First-principles data

According to DFT-LDA, Zr2SSe2Te [Cm] (-1% uniaxial strain along [010]) has a mean density of states in a window of roughly ±0.2 eV centred on E_F of 0.126 states/eV per atom. At the SCAN level, HfZrMo2Si2 [I4mm, No. 107] shows a mean density of states in a window of roughly ±0.2 eV centred on E_F of 0.479 states/eV per atom. According to SCAN, CaYPd4Mg2 [P-6m2, No. 187] has a mean density of states in a window of roughly ±0.2 eV centred on E_F of 0.386 states/eV per atom. At the HSE06 hybrid DFT level, TiAuIn2 [P4/mmm, No. 123] (-1.2% axial strain in the [001] direction) shows a mean density of states in a window of roughly ±0.2 eV centred on E_F of 0.446 states/eV per atom, a mean magnitude of the group velocity on the Fermi surface of 5.248 10⁵ m/s, an E_strained − E_unstrained of 0.763 meV per atom and a uniaxial stress (tension positive) of -1.351 GPa.